Calculated properties

When Ti<sub>2</sub>HfSc<sub>3</sub>N<sub>6</sub> (#12) is calculated with r2SCAN, the wavelength (dip in reflectance) is 570 nm and the reflectance (dip in reflectance) is 12 %.

When Sc3Au2 (P4/mbm) is calculated with r2SCAN, the wavelength (dip in reflectance) is 440 nm and the reflectance (dip in reflectance) is 35 %.

We ran r2SCAN on BeSrAs<sub>2</sub> (#42) and found that its wavelength (dip in reflectance) is 430 nm and its reflectance (dip in reflectance) is 29 %.

We ran r2SCAN on FeNi (Fd-3m) and found that its wavelength (dip in reflectance) is 750 nm and its reflectance (dip in reflectance) is 56 %.

When IrNiY<sub>2</sub> (#225) is calculated with r2SCAN, the wavelength (dip in reflectance) is 420 nm and the reflectance (dip in reflectance) is 35 %.

When NbCo2Zn (P4/mmm) is calculated with r2SCAN, the wavelength (dip in reflectance) is 420 nm and the reflectance (dip in reflectance) is 50 %.

When Ga<sub>4</sub>Pd<sub>2</sub>Ba<sub>3</sub> (#187) is calculated with r2SCAN, the wavelength (dip in reflectance) is 460 nm and the reflectance (dip in reflectance) is 38 %.

We ran r2SCAN on SnNi<sub>2</sub>Mg (#194) and found that its wavelength (dip in reflectance) is 440 nm and its reflectance (dip in reflectance) is 37 %.